Simulation summary

LiAgTe in F-43m by r²SCAN → average volume per atom 23.0 Å3/atom
CsTi3F9 in C2/m by r2SCAN+U → average volume per atom 15.7 Å3/atom
La4AuTe2Se in P2/m by r2SCAN+rVV10 → average volume per atom 31.5 Å3/atom
Sc2CoPtC in P4/mmm by r²SCAN → average volume per atom 14.8 Å3/atom
Ca4MgSn3 in I4/mcm by r²SCAN → average volume per atom 28.6 Å3/atom
Ca3NiZn in C2/m by r²SCAN → average volume per atom 26.5 Å3/atom
Rb3EuF6 in R-3m by r²SCAN → average volume per atom 23.5 Å3/atom
ZrCoPtIn in F-43m by r²SCAN → average volume per atom 17.1 Å3/atom
KScPuCl6 in P-31c by r2SCAN+U → average volume per atom 31.1 Å3/atom
RbHg3Br7 in C2/m by r2SCAN+rVV10 → average volume per atom 31.7 Å3/atom
Zr4Ni2S in C2/m by r²SCAN → average volume per atom 18.3 Å3/atom
Cu3Fe4CmO12 in Im-3 by r2SCAN+U → average volume per atom 10.1 Å3/atom
Cs4GaBr7 in C2 by r2SCAN+rVV10 → average volume per atom 40.6 Å3/atom
ordered PdGa0.5Al0.5 in P2_1 by r²SCAN → average volume per atom 14.5 Å3/atom
Bi2NiPtO8 in P2/m by r2SCAN+U → average volume per atom 12.1 Å3/atom
Co4AlSe8 in F-43m by r²SCAN → average volume per atom 19.5 Å3/atom
Y3AgAl3Ge2 in P-62m by r²SCAN → average volume per atom 20.4 Å3/atom
Ra2CeS4 in Pbam by r2SCAN+rVV10 → average volume per atom 31.3 Å3/atom
CaRhZn4 in Pmma by r²SCAN → average volume per atom 17.7 Å3/atom
Pt3Cu3Al2 in Pmmm by r²SCAN → average volume per atom 13.4 Å3/atom
Hf2Ni12Si7 in P-3 by r²SCAN → average volume per atom 12.1 Å3/atom
Ta4Rh3 in P6/mmm by r²SCAN → average volume per atom 16.2 Å3/atom
Rb2CeO3 in C2/m by r²SCAN → average volume per atom 19.2 Å3/atom
KCuPdSe5 in P2_1/m by r²SCAN → average volume per atom 24.9 Å3/atom